Calculated properties

We ran PBEsol on the (110) surface of ZrCoNiSn (space group F-43m) (8.8 Å film) and found that its E<sub>surf</sub> is 1.59 J/m^2.
When the (111) surface of Cr2Pt6B (space group Fm-3m) (4.6 Å film) is calculated with r2SCAN, the E<sub>surf</sub> is 1.66 J/m^2.